CuZn<sub>3</sub> in Cmcm by PBEsol → thermal pressure coefficient at 300 K (PBEsol) 7.04 MPa/K
Ga<sub>3</sub>Nb<sub>3</sub>O<sub>13</sub>Si<sub>2</sub> in P-62m by r2SCAN → atomic volume 13.1 Å^3/atom
antimony selenoiodide (SbSeI) in Pnma by a fit to the RPA's screening (on r²SCAN's bands) → inverse screening length 1.18 Å⁻¹
Cs<sub>3</sub>O<sub>3</sub>Sb in P2<sub>1</sub>3 by DD-r²SCANH with spin-orbit coupling → E<sub>g</sub>^dir − E<sub>g</sub> (DD-r2SCANH) 0.01 eV
PdSSe in Cc by r2SCAN → heat of formation -0.30 eV/atom
N<sub>2</sub>TeZn<sub>4</sub> in I-4 by r2SCAN → calculated minimum direct band gap 1.52 eV
GeNiSi<sub>2</sub>Zr in Cmmm by PBE → spin polarization of the current (negative for minority spin) 0.0 %
CsLiS<sub>3</sub>Zr in Cmcm by r2SCAN → atomic volume 24.7 Å^3/atom